Formula, Case, Theory, Shortest distance from the molecule's Al to the surface's Ru [Å], Shortest distance from the molecule's C to the surface's Ru [Å], Elongation of the molecule's most stretched Al-C bond on adsorption [%], Net Bader charge of the adsorbed molecule [e]
bare Ru(0001) surface, "triisobutylaluminium adsorbed, 1.57 nm² cell", r2SCAN+rVV10, 2.56, 2.25, 16, 0.37